First-principles data

* Cu2CdSiSeS3 (Cm): DFT-HSE06 energy of formation -0.62 eV per atom
* Li3NiFe4O8 (P1): r2SCAN+U energy of formation -1.77 eV per atom
* Ca2Bi (I4/mmm): r2SCAN+rVV10 energy of formation -0.94 eV per atom
* Sb2TeSe2 (R-3m): r2SCAN+D3 energy of formation -0.19 eV per atom
* Ti3IrO (Cmcm): DFT-r2SCAN energy of formation -1.61 eV per atom
* Zr2Nb2C3 (P4/mmm): DFT-r2SCAN energy of formation -0.63 eV per atom
* Cs2Se (Pnma): r2SCAN+rVV10 energy of formation -1.32 eV per atom
* Mg2HgTe3 (Cc): HSEsol energy of formation -0.76 eV per atom
* Pd5GeSb (P63cm): DFT-r2SCAN energy of formation -0.44 eV per atom
* ScBr (R-3m): r2SCAN+D4 energy of formation -1.33 eV per atom
* Na4MgIn(PO4)3 (R3c): DFT-HSE06 energy of formation -2.36 eV per atom
* RbScF4 (Pmmn): r2SCAN+rVV10 energy of formation -3.92 eV per atom